Simulation summary

Calculations on ordered Mg₀.₅Zn₀.₅O(010) surface in Pmc2₁, orthorhombic (slab thickness = 16.8 Å) with HSE06@PBE yield a theoretical energy band gap of 3.43 eV. In experiments on Mg0.5Zn0.5O (alloy), the band gap is 4.5 eV (film).
Calculations on a (001)-oriented film of PdAg₂ (roughly 9 Å in thickness, a {110} face of the cubic parent, outermost silver substituted with gold) with DFT (LDA) yield a D(EF) of 0.336 states/eV per atom.
With DFT-r2SCAN, we obtain for the (10-10) surface of Fe2P-type Pt2Ge in P-62m (11.8 Å film) (remark: doubtful: it includes the strain energy of another functional's geometry) a surface energy γ of 1.43 J/m2.
With WC, we obtain for CsKSe(110) surface in F4̄3m, cubic (slab thickness = 14.2 Å) an ionization potential of 3.21 eV.